Calculated properties

PBEsol ΔSCF on r2SCAN+rVV10 geometries gives a C atom (in C4H9S; bonded to 3 H and C) of reacted BuSH (split into C4H9S (on Ru) and H (on Ru)) on clean (0001) surface of ruthenium (adsorption density 0.99 nm⁻²) (remark: its lab check passed, but had no case like this; other products may be lower) a BE(C 1s) relative to the Fermi edge with single-line experimental calibration of 284.46 eV.